First-principles data

Cd2As3I [C2/c], p-type transport by HSE06 + spin-orbit coupling -> Seebeck coefficient at 600 K and a carrier concentration of 1e+18 cm⁻³ 638 uV/K, Seebeck coefficient at 600 K and a carrier concentration of 1e+19 cm⁻³ 441 uV/K, Seebeck coefficient at 600 K and a carrier concentration of 1e+20 cm⁻³ 257 uV/K, Seebeck coefficient at 600 K and a carrier concentration of 1e+21 cm⁻³ 115 uV/K
La5GaTe8 [I-4], holes by HSE06 + spin-orbit coupling -> Seebeck coefficient at 600 K and a carrier concentration of 1e+18 cm⁻³ 643 uV/K, Seebeck coefficient at 600 K and a carrier concentration of 1e+19 cm⁻³ 445 uV/K, Seebeck coefficient at 600 K and a carrier concentration of 1e+20 cm⁻³ 249 uV/K, Seebeck coefficient at 600 K and a carrier concentration of 1e+21 cm⁻³ 70 uV/K